Calculated properties

YTi2Al4 (I4/mmm), (100) surface, 3.4 Å film by HSE -> average DOS within approximately ±0.2 eV of the Fermi level 0.866 states/eV per atom
Rh3Cu (R-3m) by LDA -> average DOS within approximately ±0.2 eV of the Fermi level 1.155 states/eV per atom, Fermi-surface average of v_F 4.280 10⁵ m/s
V2S (P4/nmm), 2D sheet, 1 layer by r²SCAN -> average DOS within approximately ±0.2 eV of the Fermi level 0.780 states/eV per atom
Hf3SSe2Te3 (R3) by LDA -> average DOS within approximately ±0.2 eV of the Fermi level 0.189 states/eV per atom
LaCrAs2 (R-3m), (11-20) surface plane, 4.0 Å film by r²SCAN+rVV10 -> average DOS within approximately ±0.2 eV of the Fermi level 0.383 states/eV per atom, electron spin polarization in an energy window around E_F 99.75 %, largest atomic spin magnetic moment 3.205 Bohr magnetons
Np (P4/nmm), (100) surface plane, 4.6 Å film by MS-B86bl -> average DOS within approximately ±0.2 eV of the Fermi level 3.667 states/eV per atom
Ag3CuAl2 (P4mm), (110) surface plane, 6.4 Å film by GAM -> average DOS within approximately ±0.2 eV of the Fermi level 0.335 states/eV per atom
TiRu5Si4 (P4/mmm), (101) surface, 8.6 Å film by GGA-PBEsol -> average DOS within approximately ±0.2 eV of the Fermi level 0.509 states/eV per atom